First-principles data

At the HSEsol level, As<sub>S</sub> (next to 3 W) in ordered W<sub>0.5</sub>Mo<sub>0.5</sub>S<sub>2</sub> (P-6m2, #187) (6.25% As doping, -3% biaxial strain in the (0001) plane) (remark: doubtful) shows a total spin moment m<sub>s</sub> of the cell of 0.500 Bohr magnetons and a largest local magnetic moment (spin contribution) of 0.095 Bohr magnetons.

According to r2SCAN, Bi<sub>Zr</sub> in ordered BaTi<sub>0.5</sub>Zr<sub>0.5</sub>O<sub>3</sub> (Fm-3m, #225) (1 out of 4) (remark: doubtful) has a total spin moment m<sub>s</sub> of the cell of 0.407 Bohr magnetons and a largest local magnetic moment (spin contribution) of 0.084 Bohr magnetons.